Calculated properties

Within r2SCAN+rVV10, the reaction GaCl3(g) → GaCl2* + Cl* (dissociative adsorption; GaCl2 goes to the Ga atom and Cl to the As atom) at two top atoms that face each other across a trough (bare Ga and bare As) on clean GaAs(110) (1.35 nm² cell) is found to have a QTAIM (Bader) charge of the reacting As atom at the transition state of -0.37 e and a QTAIM (Bader) charge of the reacting Cl atom at the transition state of -0.50 e.